First-principles data

Task: estimate the r2SCAN+rVV10 result for (Mg, Zr)-codoped w-AlN with Mg on 8.33% and Zr on 8.33% of cation sites ((0001) epitaxial film, 0% biaxial strain, alloy modeled by one Al40Mg4Zr4N48 SQS).
Answer: effective coordination number of Al 4.0, mean bond length of Al 1.896 Å, effective coordination number of Mg 4.0, mean bond length of Mg 2.055 Å, effective coordination number of Zr 4.0 and mean bond length of Zr 2.056 Å

Q: What does r2SCAN with semicore states give for an O atom (bonded to 2 In and 1 Zn at 1.88 to 2.15 Å) in non-crystalline In–Ga–Zn oxide with [In]:[Ga]:[Zn] = 2:2:1 (sample 7, generated by quenching, no defect introduced) (remark: such values missed their lab check; a learned potential made the glass)?
A: The quadrupole coupling C_Q of ¹⁷O is 3.76 MHz.

Q: What does DLPNO-CCSD(T)/CBS//B3LYP-D4 plus ωB97M-V/SMD solvation give for the forward reaction of the aqueous equilibrium Si(OH)(CH3)2(OSi(OH)3) + H2O ⇌ Si(OH)2(CH3)2 + Si(OH)4 (solutes in molecular (undissociated) form, 1 M in pure water, implicit solvation only) (remark: checked against only a few measurements)?
A: The Gibbs energy of reaction at 25 °C is 4.8 kJ/mol.

Task: estimate the r2SCAN+rVV10//rev-vdW-DF2 result for the reaction Hf(N(CH3)2)2(NH)* → Hf(N(CH3)2)(NH)* + N(CH3)2* on Hf/N-terminated HfN(100) (remark: this method puts whole depositions too far uphill; the program warned about an electronic state).
Answer: reaction energy (each species adsorbed separately) 0.54 eV

Task: estimate the ωB97M-V//PBE0-D3(BJ) result for the gas-phase reaction CH3CH(CH3)CH2CH(CH3)CH3 → CH3CH(CH3)CH2CHCH3 + CH3 (remark: not checked against measurements).
Answer: reaction enthalpy at 298 K 365.6 kJ/mol

Task: estimate the r2SCAN molecular dynamics result for the recoil ejection of O from the surface of initially bare TiN(100), then modified (N replaced by 2 O: 8.4 per nm²) (individual trajectory of oxygen recoiling perpendicularly outward from the very top of the slab, initial kinetic energy 11.01 eV, 2 O–Ti bonds to the surface, 0 K, 0.71 nm² cell).
Answer: gain in potential energy (at 4.76 fs) 1.21 eV, gain in potential energy (at 10.06 fs) 3.93 eV, gain in potential energy (at 15.39 fs) 6.02 eV, gain in potential energy (at 23.5 fs) 7.58 eV, gain in potential energy (at 33.53 fs) 8.51 eV and gain in potential energy (at 43.43 fs) 9.09 eV

Q: What does RPBE//PBE0-D3(BJ) give for the gas-phase reaction W2Cl10 → 2 WCl5 (remark: not checked against measurements; spin-orbit coupling is treated only roughly; a ground state's spin is unsure)?
A: The dissociation enthalpy at 298 K is -17.1 kJ/mol.

Q: What does LAK on r2SCAN geometries give for an In atom (neighbours O at 2.10, 2.11, 2.14 and 2.15 Å; H at 1.86 Å; nearest metal Zn at 3.03 Å; 1.86 Å from the defect) at interstitial H (charge -1; as H on metal; nearest metals In at 1.9 Å, In at 2.3 Å, Ga at 3.2 Å, In at 3.2 Å and In at 3.3 Å) in a-InGaZnO4 (low density, 5.53 g/cc) (remark: such values missed their lab check, which had only other elements; a learned potential made the glass; usually not the lowest form at this charge)?
A: The quadrupole coupling C_Q of ¹¹⁵In is -108 MHz and the field-gradient asymmetry η is 0.48.

Q: What does HSE06 on r2SCAN+rVV10 geometries give for the polar Pca2₁ phase of Hf0.5Zr0.5O2 with 6.25 cat.% La and F on 3.12% of anion sites (fully relaxed, one Hf15Zr15La2O62F2 SQS, lowest unconstrained polarization switching pathway found for 32 f.u.) (remark: not checked against measurements; the saddle is unconfirmed)?
A: The switching barrier is 42.0 meV per formula unit.

Task: estimate the transition-state theory on r2SCAN+rVV10 result for the reaction HfCl4 → HfCl3* + Cl* at a full inhibitor layer of ethanethiol (bound by EtSH → C2H5S* + ½ H2; 6.1 per nm²) on clean (110) surface of tungsten (at a gas pressure of 10 Pa, in a 1.48 nm² simulation cell) (remark: not checked against measurements; a product has no bond to the surface, and might desorb; an unconfirmed saddle; other bonds change too; the inhibitors move aside, over an unknown barrier; the product can fall back, so it assumes a further step that takes 1 s; with estimated vibrations).
Answer: log10 of the net rate per site in s⁻¹, ignoring competing reactions (150 °C) -1.0, log10 of the net rate per site in s⁻¹, ignoring competing reactions (250 °C) -3.5 and log10 of the net rate per site in s⁻¹, ignoring competing reactions (350 °C) -5.1

Q: What does r2SCAN-D4//ωB97X-D3(BJ) give for the gas-phase dissociative ionization e⁻ + HfCl4(NHMe2) → HfCl3(NHMe2)⁺ + Cl + 2 e⁻ (remark: not checked against measurements)?
A: The thermochemical threshold energy at 0 K is 10.65 eV.

Q: What does ωB97M-V//ωB97X-D3(BJ) give for the gas-phase dissociation CuCl(vtms)⁺ (rearranged) → CuCl + SiMe3(vinyl)⁺ (vtms: vinyltrimethylsilane) (remark: not checked against measurements; the double hybrid and the other functionals disagree)?
A: The dissociation energy at 0 K is 2.05 eV.

Q: What does ωB97M-V/SMD//B3LYP-D4 give for the aqueous-phase hydrolysis of the Si-O linkage by water in the Si(OH)2F-OSi(OH)3 cluster representing SiO2 (extra explicit H2O: 3, medium: pure water, mechanism: associative) (remark: this method missed its lab check)?
A: The electronic energy of the third intermediate relative to the separated reactants (adduct) is -26.0 kJ/mol, the electronic energy of the fourth transition state relative to the separated reactants (Si-O breaks) is -15.4 kJ/mol and the electronic energy of the product complex relative to the separated reactants is -48.1 kJ/mol.

Q: What does hybrid DFT (HSE06) give for the Ir_Si defect in quartz (SiO2) in P3221, no. 154 (lowest-energy configuration for each charge state) (remark: the supercell may bias an open shell's anisotropy; not checked against measurements)?
A: The lowest principal value of the elastic dipole (positive if it expands the crystal) (charge -1, Fermi level at the valence band top) is -7.3 eV, the middle principal value of the elastic dipole (positive if it expands the crystal) (charge -1, Fermi level at the valence band top) is 6.3 eV and the highest principal value of the elastic dipole (positive if it expands the crystal) (charge -1, Fermi level at the valence band top) is 8.8 eV.

Task: estimate the DFT (r2SCAN) result for an H atom (neighbours In at 1.82 Å (which has 5 O); nearest O at 2.59 and 2.65 Å) at interstitial H (charge -1; as H on metal; nearest metals In at 1.8 Å, In at 2.6 Å, In at 2.7 Å, In at 3.0 Å and In at 3.1 Å) in amorphous In-Zn oxide (In:Zn = 5:1) (remark: such values missed their lab check, which had only other elements; a learned potential made the glass; usually not the lowest form at this charge).
Answer: quadrupole coupling C_Q of ²H 0.044 MHz and field-gradient asymmetry η 0.11

Q: What does ωB97M-V//ωB97X-D3(BJ) give for the gas-phase dissociative ionization e⁻ + GeF(dmamp) → GeF + dmamp⁺ (rearranged) + 2 e⁻ (dmamp: 1-dimethylamino-2-methyl-2-propoxo) (remark: not checked against measurements)?
A: The thermochemical threshold energy at 0 K is 9.38 eV.